First-principles data

Crystal	Symmetry	System	Theory	Remark	Result
atomic I adsorbed on α-cristobalite SiO2(101) with 4.9 single silanols per nm²	-	coverage 0.61 per nm²	r2SCAN+rVV10	-	adsorption-induced deformation energy of the surface 0.15 eV; interaction energy between the deformed adsorbate and the deformed surface -0.52 eV; E$_{ads}$,nl (nonlocal dispersion part of the adsorption energy) -0.11 eV; change in zero-point energy upon adsorption 0.01 eV
B-Ta$_{2}$O$_{5}$	-	cadmium substituting for tantalum	r2SCAN	-	nearest-neighbour Cd–O distance, charge state -2 2.15 Å; off-center distance of the Cd dopant, charge state -2 0.09 Å; nearest-neighbour Cd–O distance, charge state -3 2.13 Å; off-center distance of the Cd dopant, charge state -3 0.08 Å
gaseous AlMeCl	-	name: chloro(methyl)aluminium	B2GP-PLYP-D3(BJ)//ωB97X-D3(BJ)	-	first adiabatic ionization energy 6.91 eV
amorphous InZnO_x (In/Zn = 1/1)	-	O atom (neighbours Zn at 1.96 Å (which has 4 O), In at 2.12 Å (5 O), In at 2.13 Å (5 O), In at 2.23 Å (5 O); 3.53 Å from the defect) at an O vacancy (charge +2; the missing O was bonded to 4 In; nearest metals In at 1.8 Å, In at 2.3 Å, In at 2.7 Å, In at 2.7 Å and In at 3.4 Å)	LAK ΔSCF on r2SCAN geometries	not checked against measurements; a learned potential made the glass; the structure isn't a minimum in HSE06; includes a lasting rearrangement of the glass; without the cell's charged background, about 0.2 eV higher per unit of positive charge	E$_{B}$(O 1s) − ⟨E$_{B}$(O 1s, defect-free film)⟩ 0.40 eV
amorphous Al$_{2}$O$_{3}$ with 7.2 OH/nm²	-	butanoic acid adsorbed, 1.11 nm² cell	r2SCAN+rVV10	one patch of a glass that a learned potential made; the slab has a lower form	change in surface dipole moment per simulation cell upon adsorption (positive when its positive end faces outward) 0.38 e Å; zero-point energy correction to the adsorption energy 0.02 eV; entropy change upon adsorption within the harmonic approximation, T = 250 °C, p = 1 bar -204 J/(mol K)
3C-SiC	-	chromium at an interstitial site	HSE06	a lower state may be missing; less sure for a partly filled d or f shell; a charge may not be stable; this method missed its lab check	E(3+/2+) - E$_{VBM}$ 0.17 eV; E$_{CBM}$ - E(3+/2+) 2.05 eV
S_Al at the NiAl(110)//Ru(0001) CSL interface	-	substituting for Al 0.7 Å from the interface plane, one solute atom per 0.93 nm², matched at 8:15 surface cells, rotated by 30°, Ru strained by -0.2% and -2.2%	r2SCAN	not checked against measurements; an idealized interface, with no sites tried inside the Ru	impurity segregation energy with respect to a substitutional lattice site in bulk NiAl (negative if bound) -0.84 eV
CH$_{3}$OH* → CH$_{2}$OH* + H* on Al/Ni-terminated NiAl(110)	-	-	rev-vdW-DF2	-	length of the breaking C-H bond in the transition state 1.50 Å; transition-state imaginary-mode wavenumber with immobile slab atoms, sign dropped 1033 cm^-1; net Bader charge of the adsorbate at the transition state -0.41 e; ZPE correction to the forward barrier -0.16 eV
a-InGaZnO$_{4}$ (low density, 5.53 g/cc)	-	O atom (bonded to 3 Ga; 2.76 Å from the defect) at an O vacancy holding one H (charge -1; as H on metal; the missing O was bonded to 1 In and 2 Ga; nearest metals Ga at 1.6 Å, In at 2.3 Å, Ga at 2.6 Å, Zn at 3.5 Å and Ga at 3.5 Å)	r2SCAN	such values missed their lab check; a learned potential made the glass; metals trap two of the electrons, and in HSE06 such forms are almost never as stable as charge +1; includes a lasting rearrangement of the glass	¹⁷O quadrupole coupling constant (C_Q) 5.42 MHz; quadrupolar asymmetry 0.09
gaseous AsO(OH)2	-	name: dihydroxooxoarsenic	binary-encounter-Bethe (BEB) theory on Hartree-Fock orbitals with an ωB97M-V threshold	not checked against measurements; its ionization threshold is unsure	peak electron-impact total ionization cross section (TICS) 7.41 Å²; electron energy at the ionization cross section maximum 92 eV
bare W(110) slab	-	surface W atom (bonded to 10 W, and to 3 C of the adsorbate; 0.1 Å above the adsorbate-free surface's top heavy atom) beside intact adsorbed acetylacetone (enol), coverage 0.88 per nm²	r2SCAN on r2SCAN+rVV10 geometries	-	W Bader charge (ground state) 0.33 e; QTAIM charge of W in the presence of the core hole, including the hole's charge -0.25 e
orthorhombic Ag$_{3}$Sb	Pmmn, No. 59	r2SCAN structure, axes a < c < b	HSE06 + Boltzmann transport with a constant mean free path	not checked against measurements	transverse orbital magnetoresistance ratio averaged over three axes for field times mean free path of 100 T nm 4.3 %; transverse orbital magnetoresistance ratio averaged over three axes for field times mean free path of 1000 T nm 120 %; longitudinal orbital magnetoresistance Δρ/ρ at Bℓ = 100 T nm, averaged over three axes 1.7 %; longitudinal orbital magnetoresistance Δρ/ρ at Bℓ = 1000 T nm, averaged over three axes 27 %